defect of charge +2 consisting of holes self-trapped as a peroxide in amorphous InGaZnO4 obtained by cooling at 270 kelvin per picosecond, on atoms within a few Å of an O site at the top of the valence band, originally bonded to Zn at 1.84 Å, Ga at 1.89 Å, Zn at 1.92 Å
functional: r2SCAN meta-GGA
remark: a learned potential made the glass; not checked against measurements, and a related check on crystals missed; a single hole may be bound too weakly; one site in one model; the holes would rather be in the valence band
effective U parameter (correlation energy): 0.30 eV